Crystal & Symmetry & Case & Functional & Remark & Energy of formation [eV/atom] \\
\hline
TaPtSe3Te & Cm & sheet, 1 layer & PET-OMat-S (machine-learned potential) & doubtful: it includes the strain energy of another functional's geometry & -0.5 \\